DFT results

Task: estimate the r2SCAN result for ZrPd15Bi4 [P4/mmm].
Answer: enthalpy of formation -0.34 eV atom⁻¹

Q: What does r2SCAN give for Sr2AuGa4Ge3 [P-4m2]?
A: The enthalpy of formation is -0.43 eV atom⁻¹.

Task: estimate the r2SCAN result for Hf5Fe4Ru [P4/mmm].
Answer: enthalpy of formation -0.28 eV atom⁻¹

Q: What does r2SCAN give for Mg5Sn2Ge2 [Cmce]?
A: The enthalpy of formation is -0.17 eV atom⁻¹.